Computed values

boron migrating by the Si²⁺–Si³⁺–O pathway in model E of the Si(110)–SiO2 boundary (charge state +1, entry 42, 2.34 Å Si–Si bond, 141° Si–O–Si angle) by r2SCAN (VASP, relaxed, arrangements: 3) → site energy difference (final site minus initial site) -0.260 eV
O2 on Ti(0001) at an oxygen coverage of 1/4 ML by BEEF-vdW (VASP) → energy barrier for O2 dissociation 0.00 eV, energy change on dissociative chemisorption of O2 -10.65 eV, surface work function (WF) before interaction with the incident O2 4.47 eV
O2 on the vanadium (110) surface at an oxygen coverage of 3/8 monolayer (oxygen placed away from the pair) by BEEF-vdW (VASP, free layers: 2, layers: 4) → energy barrier for O2 dissociation 0.00 eV, energy change on dissociative chemisorption of O2 -8.49 eV, surface work function (WF) before interaction with the incident O2 5.12 eV
tantalum (110) surface with adsorbed O from an O2 exposure of 3 × 10⁻⁶ Torr·s at 350 K by the mean of r2SCAN and BEEF-vdW (remark: a saddle wasn't confirmed) → ΔE_ads for the last O atoms to adsorb -4.96 eV, average adsorption energy per O atom -5.01 eV
O/Pd/Pd/Pt(111) at +2.2% strain by BEEF-vdW (VASP, free layers: 3, k points: 12, layers: 7) → ΔE_ads(O, θ = 1/4 ML) -1.19 eV, differential E_ad of O (θ from 1/4 to 1/2 ML) -0.65 eV, adsorption energy E_ads of the O added between 1/2 and 1 ML 0.42 eV
Ga for Si in plane 2 (site 4, with 2 Co and 3 Si as neighbours) at a contact of amorphous Co0.50Si0.50 on Si, sample 1 by DFT-r2SCAN → dopant-induced volume change 3.08 Å^3, energy retained once the dopant has been removed 8e-05 eV, absolute residual volume change after dopant removal 0.071 Å^3
Mg migration along the O–Sn–O pathway (Sn substituted for Si⁴⁺) at the Si(110)/SiO2 interface (model B, around site 20, Si–O–Si angles of 138° and 142°) by HSE06 (VASP, on relaxed structures, arrangements: 3) → ΔE_f referenced to the same atom in the Si crystal -5.95 eV
Si hopping along Si⁰-Si²⁺-O at a Si(001)/SiO2 interface, model A (entry 9: Si-Si 2.36 Å, Si-O-Si 138°) by DFT-HSE06 → ΔE_f referenced to the same atom in the Si crystal 4.61 eV, site energy difference (final site minus initial site) -1.79 eV, energy barrier for the hop 0 eV
oxygen on Cu(111) at +2.7% strain by RPA (GPAW, free layers: 2, k points: 16, layers: 4) → ΔE_ads(O, θ = 1/4 ML) -1.63 eV, differential E_ad of O (θ from 1/4 to 1/2 ML) -0.26 eV
oxygen adlayer on a Co(0001) slab strained by +3% by HSE06 (VASP, free layers: 2, layers: 4) → ΔE_ads(O, θ = 1/4 ML) -2.02 eV, change in surface work function upon adsorption of 1/4 ML 0.99 eV
O2 on a monolayer of Mo on W(110), bare by r2SCAN (VASP, free layers: 2, k points: 12, layers: 4) → energy barrier for O2 dissociation 0.00 eV, energy change on dissociative chemisorption of O2 -8.55 eV, surface work function (WF) before interaction with the incident O2 4.60 eV
a Σ5(310) grain boundary in Mo with O in hole 3 by PET-MAD (a learned potential, grain ang: 16, relaxed ang: 11) → per-defect segregation energy -2.41 eV, grain-boundary energy γ_GB -0.82 J/m^2, grain boundary excess volume 0.572 Å
a Σ27(115) grain boundary in Co with P for its tight atom by r2SCAN (VASP, cutoff ev: 450, mesh ang: 32) → per-defect segregation energy -0.55 eV
As substituting for Si in plane 3 (site 1, 4 Si neighbors) at the a-Pt0.50Si0.50/Si interface, sample 3 by HSE06 + spin-orbit coupling → energy change on segregation from the bulk -1.14 eV, Φ_Bn shift -0.701 eV
Si-site phosphorus dopant surrounded by 5 Ti and 2 Ge within amorphous Ti0.62(Si,Ge)0.38 in contact with Si0.5Ge0.5 (site 3, sample 1) by DFT-r2SCAN → dopant-induced volume change 1.66 Å^3, energy retained once the dopant has been removed 0.00098 eV, absolute residual volume change after dopant removal 0.090 Å^3
Σ11(332) grain boundary in Cu with substitutional S at the loose site by LDA (VASP, on a learned potential's structure, mesh ang: 32) → per-defect segregation energy -0.46 eV
insertion channel of the Al(SiH3) + H3Si-Br reaction by MP2 (Psi4, basis: jun-cc-pV(Q+d)Z) → well depth of the reactant complex 22.70 kJ/mol
Σ11(113) GB in Ir with interstitial Si (site 1) and substitutional H (compressed site) by LDA (VASP, on a learned potential's structure, grain ang: 16, mesh ang: 48, relaxed ang: 10) → per-defect segregation energy -0.6 eV, grain-boundary energy γ_GB -0.93 J/m^2
P hopping along Si⁰-Si²⁺-O at a Si(110)/SiO2 interface, model E (entry 30: Si-Si 2.35 Å, Si-O-Si 138°) by r2SCAN (VASP, on a learned potential's structure, mesh: 2) → energy barrier for the hop 0.61 eV
O_ads on W(110) covered with one monolayer of Al by r2SCAN (VASP) → ΔE_ads(O, θ = 1/4 ML) -4.89 eV, differential E_ad of O (θ from 1/4 to 1/2 ML) -4.17 eV
Ga_Si defect at film site 1 of Si/a-Ti0.50Si0.50 interface sample 3 (coordination environment: 4 Ti, 3 Si) by DFT-r2SCAN → dopant-induced volume change 1.99 Å^3, energy retained once the dopant has been removed 0.021 eV, absolute residual volume change after dopant removal 0.97 Å^3
oxygen on a monolayer of Re on Rh on Pd(111) at -4.9% strain by the mean of r2SCAN and BEEF-vdW → ΔE_ads(O, θ = 1/4 ML) -3.05 eV, differential E_ad of O (θ from 1/4 to 1/2 ML) -2.98 eV, energy to exchange the top two layers with adsorbed oxygen 0.39 eV per atom
oxygen on a monolayer of Al on Ag(111) at +3% strain by HSE06 (our DFT code) → adsorption energy E_ads of the O added between 1/2 and 1 ML -5.84 eV
B substituting for Si in plane 4 (site 4, 4 Si neighbors) at the a-Ti0.50Si0.50/Si interface, sample 14 by a tunnelling model on HSE06 + spin-orbit coupling → log₁₀[ρ_c/(Ω cm²)] -9.14